Calculated properties

| Crystal | Space group | Case | Functional | Result |
|---|---|---|---|---|
| monoclinic HfSbSe4 | C2/m, No. 12 | - | r2SCAN+D3(BJ) | V/N 26.3 Å³/atom |
| monoclinic SbScSe2Te | Cm, No. 8 | atomically thin sheet, 1 layer | rVV10 | hole eff. mass (directional harmonic avg.) 0.482 m_0 |